First-principles data

Q: What does DFT-r2SCAN give for LaAuAl$_5$ (P4/mmm, no. 123)?
A: The NN Au–Al separation is 2.64 Å, the minimum Al–Al interatomic distance is 2.86 Å and the NN La–Al separation is 3.08 Å.

Task: estimate the r²SCAN+rVV10 result for Cs$_3$Ce$_2$ThTe$_6$ (C2/m, no. 12).
Answer: NN Th–Te separation 3.16 Å, NN Ce–Te separation 3.24 Å and NN Cs–Te separation 3.77 Å

Q: What does r²SCAN+rVV10 give for C$_{36}$H$_{16}$F$_{10}$O$_2$ (P$\bar{1}$, no. 2)?
A: The NN C–H separation is 1.08 Å, the NN C–O separation is 1.21 Å, the NN C–F separation is 1.32 Å and the minimum C–C interatomic distance is 1.37 Å.

Q: What does DFT-r2SCAN give for Na$_2$CuPdF$_8$ (Cmmm, no. 65)?
A: The NN Cu–F separation is 1.82 Å, the NN Pd–F separation is 1.91 Å and the NN Na–F separation is 2.21 Å.

Task: estimate the DFT-r2SCAN result for Ti$_2$CoPt$_2$CuAl$_2$ (P$\bar{4}$m2, no. 115).
Answer: NN Ti–Co separation 2.63 Å, NN Ti–Pt separation 2.63 Å, NN Co–Al separation 2.64 Å, NN Cu–Al separation 2.64 Å and NN Pt–Al separation 2.64 Å

Q: What does DFT-r2SCAN give for Zr$_6$AuZn$_5$ (Immm, no. 71)?
A: The NN Zr–Zn separation is 2.87 Å and the NN Zr–Au separation is 2.92 Å.

Task: estimate the DFT-r2SCAN result for ZrPtAl$_2$ (Cmcm, no. 63).
Answer: NN Pt–Al separation 2.51 Å and NN Zr–Pt separation 2.77 Å

Task: estimate the r²SCAN+U result for TlFeOsO$_6$ (P312, no. 149).
Answer: NN Os–O separation 1.91 Å, NN Fe–O separation 2.00 Å and NN Tl–O separation 2.31 Å